{"formula": "MgZn4S3Se2", "sg": "R3m", "case": "-2.4% biaxial strain in the (0001) plane", "xc": "DFT (PBEsol)", "mean electron mass [m_e]": 0.15}
{"formula": "LaYAlScO6", "sg": "R3", "xc": "LDA (VWN)", "calculated band gap [eV]": 3.93}
{"formula": "CoPt2Ni9", "sg": "P4/mmm", "xc": "DFT (PBE)", "density of states within about 0.4 eV of the Fermi level [states/eV per atom]": 1.471, "spin polarisation near the Fermi level [%]": -60.91, "largest spin moment on one atom [μB]": 1.851}
{"formula": "titanium vanadium silicide (TiVSi₄)", "sg": "No. 38", "xc": "TPSS", "density of states within about 0.2 eV of the Fermi level [states/eV per atom]": 0.505}
{"formula": "vanadium platinum telluride (VPtTe₄)", "sg": "No. 10", "case": "+3% biaxial strain in the (100) plane, other dimensions held", "xc": "DFT-LDA", "density of states within about 0.2 eV of the Fermi level [states/eV per atom]": 0.750, "spin polarisation near the Fermi level [%]": 56.78, "largest spin moment on one atom [μB]": 1.696}
{"formula": "strontium zirconium titanium oxide (Sr₃ZrTi₂O₉)", "sg": "No. 65", "case": "-2.25% biaxial strain in the (001) plane, other dimensions held", "xc": "DFT-LDA", "remark": "doubtful", "hole mass (harmonic mean over directions) [m_e]": 1.136}
{"formula": "ClILi₆Se₂", "sg": "No. 123", "xc": "DFT (PBE)", "volume [Å³/atom]": 23.0}
{"formula": "zirconium hafnium oxide (ZrHfO₄)", "sg": "No. 115", "case": "on the lattice of ZrTiO4", "xc": "GW (G0W0 from LDA)", "calculated smallest direct gap [eV]": 6.304}
{"formula": "lead iron tantalum oxide (Pb₂FeTaO₆)", "sg": "No. 123", "xc": "DFT (PBEsol)", "net moment [μB/atom]": 0.36}
{"formula": "ZrCo2", "sg": "Fd-3m", "xc": "DFT (PBE)", "density of states within about 0.2 eV of the Fermi level [states/eV per atom]": 1.174}
{"formula": "icosahedral boron arsenide (AsB₆)", "xc": "DFT (PBEsol)", "energy of formation [eV/atom]": -0.17}
{"formula": "NiAg7", "sg": "Cmmm", "xc": "WC", "density of states within about 0.2 eV of the Fermi level [states/eV per atom]": 0.382}
{"formula": "BeP₂SSc₂", "sg": "No. 187", "xc": "DFT (PBE)", "volume [Å³/atom]": 21.3}
{"formula": "Mo-Re-Zn-Al compound Mo₂Re₂ZnAl", "sg": "No. 8", "case": "+2.4% biaxial strain in the (100) plane", "xc": "PET-OMAD-S (machine-learned potential)", "energy relative to the unstrained cell [meV/atom]": 12.31, "mean in-plane stress, positive in tension [GPa]": 5.640}
{"formula": "Hg₂SSe", "sg": "No. 156", "case": "+1.5% uniaxial strain along [0001]", "xc": "r2SCAN+rVV10", "calculated band gap [eV]": 0.00}
{"formula": "Ru-Co-Ni-Al compound RuCoNiAl", "sg": "No. 216", "xc": "PET-OMat-S (machine-learned potential)", "remark": "without LO-TO splitting", "top optical phonon [cm-1]": 330}
{"formula": "tin sulfide (SnS)", "case": "2D slab, +1.5% biaxial strain in its plane", "xc": "DFT-LDA", "lowest optical phonon at the zone centre (negative if imaginary) [cm⁻¹]": 46.99}
{"formula": "tungsten vanadium oxide (WVO₄)", "sg": "No. 31", "xc": "DFT (PBE)", "volume [Å³/atom]": 10.8}
{"formula": "cobalt ruthenium platinum silicide (Co₃Ru₂PtSi₃)", "sg": "No. 38", "xc": "PET-OMat-S (machine-learned potential)", "remark": "without LO-TO splitting", "top optical phonon [cm-1]": 455}
{"formula": "Li2CdSn", "sg": "Fm-3m", "xc": "r2SCAN meta-GGA", "lowest optical phonon at the zone centre (negative if imaginary) [cm⁻¹]": 75.21}
{"formula": "zirconium platinum nickel silicide (Zr₂PtNiSi₄)", "sg": "No. 6", "xc": "DFT (PBE)", "shortest distance from Ni to its first shell of neighbours [Å]": 2.408, "longest distance from Ni to its first shell of neighbours [Å]": 2.733}
{"formula": "lead cadmium selenide (PbCdSe₂)", "sg": "No. 166", "case": "-1.5% biaxial strain in the (0001) plane", "xc": "DFT (PBEsol)", "energy relative to the unstrained cell [meV/atom]": 3.319, "mean in-plane stress, positive in tension [GPa]": -1.349}
{"formula": "Nb3WO8", "sg": "Cmmm", "case": "at 6 GPa", "xc": "r2SCAN meta-GGA", "lattice constant a [Å]": 6.947, "lattice constant b [Å]": 6.980, "lattice constant c [Å]": 5.638, "density [g/cm³]": 7.174, "mean distance to the nearest neighbour [Å]": 1.979, "shortest distance from W to its first shell of neighbours [Å]": 1.916}
{"formula": "Yb-Mg-Bi compound YbMg₂Bi₂", "sg": "No. 164", "xc": "SevenNet-0 (machine-learned potential)", "remark": "without LO-TO splitting", "top optical phonon [cm-1]": 184}